SiC: 4H-SiC with 4 C added and 1 Si removed, in charge state −2, structure 742333 / PBEsol / energy relative to the initial configuration 1.50 eV
Si: silicon with 1 B and 1 Sn added, and 3 Si removed, in charge state −1, structure 543c0b / PBEsol / energy relative to the initial configuration -0.72 eV